In3Al2As5 in C2/m, no. 12, neutral Al monovacancy, 30-atom cell, chemical potentials of the pure elements / PBEsol / E_form: 1.87 eV
Cu3NbSe3Te in R3m, no. 160, neutral Se monovacancy, 32-atom cell, chemical potentials of the pure elements / PBEsol / E_form: 3.86 eV
CaPd4Au8 in C2/m, no. 12, neutral Au self-interstitial, 26-atom cell, chemical potentials of the pure elements / mBEEF (remark: doubtful: it includes the strain energy of another functional's geometry) / E_form: 1.12 eV
LaYAgZn in P4mm, no. 99, neutral Ag self-interstitial, 32-atom cell, chemical potentials of the pure elements / PBEsol / E_form: 1.20 eV